First-principles data

formula & space group & system & theory & remark & mean electron effective mass [electron masses] \\
\hline
AlGa$_{2}$PAs$_{2}$ & P3m1, No. 156 & biaxial ε$_{∥}$ = -0.75%, (11-20) plane & SCAN & - & 0.09 \\
CsKClI & R3m & - & PBE & - & 0.39 \\
Na2TaNbO6 & Amm2 & - & revPBE & - & 2.42 \\
ScGa3O6 & Cm & +3% biaxial strain in the (001) plane & PBEsol & - & 0.28 \\
HfZrS2Se2 & Cm & - & PBE+D3(BJ) & doubtful & 0.50 \\
Sr$_{2}$OS & R-3m, No. 166 & - & PBE+D3(BJ) & - & 0.44 \\
CuLu$_{3}$S$_{3}$Te$_{2}$ & P-62m, No. 189 & biaxial ε$_{∥}$ = +1.5%, (10-10) plane & PBE & - & 0.54 \\
barium hafnium titanium oxide Ba$_{3}$HfTi$_{2}$O$_{9}$ & Amm2, No. 38 & under uniaxial strain of +1.2% in the [001] direction & r2SCAN & - & 0.94 \\